Computed values

the gas-phase reaction As(NEt2)3 + H2O → As(NEt2)2(OH) + HNEt2; ωB97M(2)//PBE0-D3(BJ) (remark: not checked against measurements); heat of reaction at 298 K (ΔH, negative if exothermic) -23.9 kJ/mol
alpha-Al2O3 (R-3c), La on Al's site, charge +2, spin 1, about C1 symmetry, nucleus: Al with 5 O at 1.78 to 2.01 Å, 2.25 Å from the atom with the most spin, mean of 2 alike; hybrid DFT (HSE06); aluminum-27 nuclear quadrupole coupling eQV_zz/h -8.00 MHz; electric field gradient asymmetry parameter 0.80; Voronoi atomic spin population ρ -0.006 electrons; net s-electron spin within the atom's projector augmented-wave sphere -0.002 electrons; PAW-sphere p spin population of the atom -0.004 electrons; d-projected spin magnetization within the atom's PAW sphere -0.001 electrons
amorphous In-Ga-Zn oxide (In:Ga:Zn = 1:3:6), Zn atom (with a share of the trapped electrons; neighbours O at 1.94, 1.94 and 2.37 Å; nearest metal Ga at 2.36 Å; 1.82 Å from the defect) at an O vacancy holding one H (charge -1; as H on metal; the missing O was bonded to 2 Ga and 2 Zn; nearest metals Ga at 1.3 Å, Zn at 1.8 Å, Zn at 2.0 Å, Zn at 3.1 Å and Ga at 3.6 Å); LAK on r2SCAN geometries (remark: such values missed their lab check; a learned potential made the glass; metals trap two of the electrons, and in HSE06 such forms are almost never as stable as charge +1; includes a lasting rearrangement of the glass); ⁶⁷Zn quadrupole coupling constant (C_Q) 39.7 MHz; quadrupolar asymmetry parameter ηQ 0.64
gaseous Hf(NMe2)3(OMe), name: tris(dimethylamido)(methoxo)hafnium; PBE0-D3(BJ)//ωB97X-D3(BJ) (remark: not checked against measurements); vertical ionization energy 7.33 eV; adiabatic ionization energy (AIE) 6.80 eV
pristine Cu2O(111), ordered monolayer of the phosphonic acid C11H25O3P (R-PO(OH)2 → RPO3H* + H*, R = undecyl, H* on a surface anion); optB88-vdW on rev-vdW-DF2 geometries (remark: not checked against measurements; a non-stoichiometric surface may be more stable; a small difference, which magnifies errors; at one density or more, not every molecule is bonded to the surface; at one density or more, protons moved, so the layer isn't quite the equation's product; at one density or more, includes a rearrangement of the surface); grafting energy per additional molecule between grafting densities of 3.23 and 4.84 nm⁻² (negative = favourable) -2.9 eV
clean W(110), reaction SiH3(NSi2H6) → SiH2(NSi2H6)* + H* at a full inhibitor layer of aniline (bound by aniline → C6H6N* + ½ H2; 2.0 per nm²), less one molecule per cell,, in-plane cell area 1.48 nm², pressure of the gas 10 Pa; transition-state theory on r2SCAN+rVV10 (remark: not checked against measurements; assumes that the H is carried off; with estimated vibrations); log10 of the net rate per site in s⁻¹ at 150 °C, ignoring competing reactions 4.4; log10 of the net rate per site in s⁻¹ at 250 °C, ignoring competing reactions 4.3; log10 of the net rate per site in s⁻¹ at 350 °C, ignoring competing reactions 4.3
reaction Pt(cod)* → Pt* + cod* on Si-terminated PtSi(011) (axes b < a < c), cod: 1,5-cyclooctadiene; RPBE//rev-vdW-DF2 (remark: this method puts whole depositions too far uphill); ΔE of reaction with adsorbates at infinite separation 0.49 eV
electron-impact dissociative attachment of TiH2F gas forming TiHF and H⁻; ωB97M-V//ωB97X-D3(BJ) (remark: not checked against measurements; an electronic state is unsure); thermochemical threshold at 0 K 1.91 eV
free-standing (-101) slab of monoclinic (P21/c) ZrO2 with 10 cation layers, clean surface; r2SCAN+rVV10 (remark: not checked against measurements); mean cation–O bond length for 2-coordinate O at the surface 2.00 Å; ⟨q_Bader⟩ of surface O_2c -1.29 e; mean cation–O bond length for 3-coordinate O at the surface 2.11 Å; ⟨q_Bader⟩ of surface O_3c -1.31 e
O vacancy near the interface, SiO2 on Si3N4, d = 0.4 Å from interface 1 into a-SiO2, local coordination 2 × Si; HISS (remark: one site in one model; the carrier is trapped on other atoms nearby; the same calculation in HSE06 missed its lab check); effective U for charge state 0 3.80 eV; effective U for charge state -1 0.71 eV
NH3 adsorbed on hydroxylated hexagonal La2O3(0001), with 10.0 OH per nm², coverage 0.83 per nm², intact; r2SCAN+rVV10 (remark: one of several forms of this termination; the surface is metastable, as it has a lower form; a bond of the surface opens); shortest N-La bond length between adsorbate and surface 2.77 Å; length of the shortest N-H···O H-bond, measured from the adsorbate H atom to the acceptor 1.87 Å; largest Δr(N–H) upon adsorption 0.016 Å
Ga on As's site near the interface of pseudomorphic Al0.25Ga0.75As on GaAs(001), d_int = 4.9 Å in Al0.25Ga0.75As (interface #1), 1NN shell: 1 Al, 3 Ga; TASK (remark: one site in one model; the same calculation in HSE06 missed its lab check); effective U for charge state 0 0.49 eV; effective U for charge state -1 0.36 eV
beta-Si3N4 (P63/m), interstitial H next to interstitial H, in its lowest form at each charge; DD-r2SCAN (remark: not checked against measurements); minimum principal component of the elastic dipole tensor for q = 0 (positive = expansive) -0.8 eV; P2 (q = 0), elastic dipole tensor eigenvalue with P1 ≤ P2 ≤ P3 (positive for expansion) 3.0 eV; elastic dipole tensor, max. principal value (q = 0, > 0 for expansion) 3.0 eV
CH3C(CH2)OH(ads) → CH3C(CH)OH(ads) + H(ads) on CoSi2(110) with mixed Co/Si termination; rev-vdW-DF2 (remark: this method missed its lab check); reaction barrier measured from the adsorbed reactant 0.89 eV; transition-state energy relative to the gas-phase reactant -0.39 eV
β-MoSi2 (P6222), interstitial Na; hybrid DFT (HSE06) (remark: the guest may have taken a host atom's site; this charge state isn't settled); nearest-neighbour Na–Si distance, charge state -1 2.30 Å
dissociation of adsorbed SiH2Cl into adsorbed SiH2 and Cl on Mo(110); optB88-vdW//rev-vdW-DF2 (remark: not checked against measurements); ΔE of reaction with adsorbates at infinite separation -1.00 eV
the aqueous cleavage of the Si-O bond of Si(OH)3-OAl(OH)2(H2O) (a cluster model of a silicate of Al) by HF with H3O⁺, 3 further explicit waters, etchant at 1 mol/L, its parts already together, associative path; ωB97M-V/C-PCM//B3LYP-D4 (remark: this method missed its lab check; includes the metal's uptake of water; the metal may hold too few waters; forms with a further bridge, which can be much lower, were left out); G(reactant complex) − G(separated reactants) at 25 °C -53.3 kJ/mol; relative Gibbs energy of TS1 (Si-F formation, 25 °C, separated reactants taken as zero) -8.5 kJ/mol; free-energy difference at 25 °C (first intermediate, an adduct, minus separated reactants) -12.0 kJ/mol; Gibbs free energy of the second transition state (H transfer) relative to the separated reactants at 25 °C 14.3 kJ/mol; relative free energy at 25 °C of the adduct formed as the second intermediate, with the sum of the isolated reactants set to zero -28.9 kJ/mol; TS3 free energy vs. free reactants (Si-O bond rupture, 25 °C) -16.1 kJ/mol
first transition state in the aqueous cleavage of the Si-C bond of Si(OH)F2-CH3 (a cluster model of a low-k organosilicate) by HF2⁻, 3 further explicit waters, etchant at 1 mol/L, associative path; at this point: Si-F forms; ωB97M-V/SMD//B3LYP-D4; Wiberg bond order between the central Si and the leaving C 0.80; intrinsic atomic orbital partial charge on the central silicon atom 1.91 e; net atomic charge of the leaving C from IAO population analysis -0.94 e; Wiberg bond index of the forming Si–F bond 0.21
non-crystalline In-Ga oxide of metal composition In:Ga = 2:1, In atom (bonded to 6 O; 3.53 Å from the defect) at an O vacancy holding one H (charge -1; as H on metal; the missing O was bonded to 2 In and 1 Ga; nearest metals In at 1.4 Å, In at 1.9 Å, Ga at 2.2 Å, In at 3.4 Å and In at 3.4 Å); DFT (r2SCAN) (remark: such values missed their lab check, which had only other elements; a learned potential made the glass; metals trap two of the electrons, and in HSE06 such forms are almost never as stable as charge +1); ¹¹⁵In quadrupolar coupling constant C_Q -89 MHz; quadrupolar asymmetry parameter ηQ 0.18
Pd_6/m-HfO2(-111) (clean surface), most stable isomer lying flat on the surface; r2SCAN+rVV10; shortest Pd-Pd internuclear distance in the cluster 2.48 Å; shortest distance to a surface O atom 2.07 Å; overall charge state of the cluster from Bader charge analysis -0.05 e; Σm_Hirshfeld over the cluster atoms (spin only) 0.0 μ_B; cluster–substrate binding energy excluding the relaxation of the detached cluster (positive = bound) 7.33 eV
gaseous SbEt⁺, doublet, cation of: ethylantimony; ωB97X-D3(BJ); Hirshfeld charge of the antimony atom 0.86 e; Hirshfeld partial charge on the ethyl (Et) ligand 0.14 e; Hirshfeld spin density on Sb 0.93; Hirshfeld spin on the Et ligand 0.07
free pair of neutral calcium and chromium atoms, lowest-energy state found, with respect to the isolated atoms; scalar-relativistic LDA (remark: not checked against measurements); pair potential V(r) at r = 0.5 Å 929.6 eV; pair potential V(r) at r = 0.6 Å 530.5 eV; pair potential V(r) at r = 0.7 Å 290.2 eV; pair potential V(r) at r = 0.8 Å 167.0 eV; pair potential V(r) at r = 0.9 Å 105.1 eV; pair potential V(r) at r = 1 Å 66.81 eV
periodically repeated stack of (100)-oriented TiO2 and ZrO2 layers on a common anatase lattice, 1 cation layers alternating with 1, no applied stress, P21/m space group; r2SCAN+rVV10 (remark: not checked against measurements); effective coordination number (ECN) of titanium 5.6; Δr_max(Ti) from the ideal site 0.16 Å; Δr_max(O) from the ideal site 0.41 Å
rutile SnO2, gallium-for-tin substitution (Ga_Sn), charge 0, spin 1/2, about C2v symmetry, nucleus: Sn with 6 O at 2.05 to 2.08 Å, 4.19 Å from the atom with the most spin, mean of 4 alike; PBEsol on HSE06 geometries (remark: the isotropic part lacks core polarization); isotropic ¹¹⁹Sn hyperfine coupling constant A_iso 24.1 MHz; axial component b of the tin-119 hyperfine tensor (A∥ = A_iso + 2b) -0.35 MHz